Computed values

As measured, GaP (cubic, F-43m) has a density of 4.138 g/cm³ (300 K). DFT (PBEsol) predicts that gallium phosphide (GaP) (space group Pa-3, #205) has a mass density of 4.554 g/cm³, a mean nearest-neighbor separation of 2.324 Å, a length of lattice vector a of 6.647 Å and a mean distance between the phosphorus site and the 4 closest atoms of 2.378 Å.
Experimentally, Ge2InSbTe5 (trigonal, P-3m1) has a density of 6.4356 g/cm³ (X-ray density from lattice parameters). DFT (PBEsol) predicts that Ge2InSbTe5 (space group Cm) has a mass density of 6.430 g/cm³, a mean nearest-neighbor separation of 2.845 Å, a length of lattice vector a of 13.24 Å, a lattice parameter b of 5.986 Å, a cell parameter along the c axis of 9.351 Å and a conventional unit cell angle β of 134.7 deg.